Calculated properties

| crystal | symmetry | system | method | remark | result |
|---|---|---|---|---|---|
| orthorhombic ZnB2CSi | Pmn2_1 | - | DFT (PBEsol) | - | average volume per atom 12.4 Å3/atom |
| monoclinic Al2PAs | Cm | neutral P on the As site (P_As), under -3.6% of biaxial strain in the (11-20) plane ({110} on the underlying cubic axes), 36-atom cell, from the pure elements | DFT (PBEsol) | - | E_form -0.41 eV |
| Nb2C | Pnma | (100) surface, 21.7 Å film | DFT (r2SCAN) | - | E_vac − EF 3.24 eV |
| tetragonal Sc4InN5 | I4/mmm | (110) facet, 6.8 Å film | PET-OMat-S (machine-learned potential) | - | E_surf 1.03 J/m² |
| CdHgZnS3 | P3m1 | Sb substituting for S (next to 1 Cd and 3 Zn), 8.33% Sb | DFT (PBE) | doubtful: the moment doesn't fit the electron count, so bands are partly filled on this k-mesh | net magnetic moment of the simulation cell (spin only) 0.560 Bohr magnetons; maximum local spin moment 0.119 Bohr magnetons |
| Pb2SeTe | R-3m | (11-20) surface, 8.9 Å film | DFT (PBEsol) | - | E_surf 0.34 J/m² |
| SbI3F8 | P-1 | - | SevenNet-0+D3(BJ) (machine-learned potential) | - | incompressibility 8 GPa |
| monoclinic SiGe | Cm | substitutional Bi on the Ge site (Bi_Ge) (site 2 of 6), 16.7% Bi | GFN1-xTB (tight binding) | - | computed energy gap between occupied and unoccupied states 0.000 eV |
| Mg3Cd | - | (111) film, about 8 Å thick, with Bi for the outermost Cd | rSCAN | doubtful | DOS near EF (about ±0.2 eV) 0.315 states/eV per atom |
| monoclinic TaNbP4 | Cm | (010) facet, 9.7 Å film | PET-OMat-S (machine-learned potential) | - | E_surf 1.67 J/m² |
| tetragonal La2AuAgAl6 | P4mm | - | DFT (PBEsol) | - | average volume per atom 20.5 Å3/atom |
| tetragonal CuO | P4_2/mmc | (101) facet, 10.1 Å film | DFT (PBE) | doubtful: it includes the strain energy of another functional's geometry | E_surf 0.53 J/m² |